Simulation summary

At the r2SCAN meta-GGA level, Ta5W (Cmmm) shows an absorption cross section per unit volume of a small sphere in water from 400 to 700 nm of 16 μm²/μm³ and an absorption cross section per unit volume of a small sphere in water from 700 to 1350 nm of 5.2 μm²/μm³.
According to r²SCAN+U, KMoO(P₂O₇) (P2₁/c, #14) has a mh* along a of 2.5 m_0.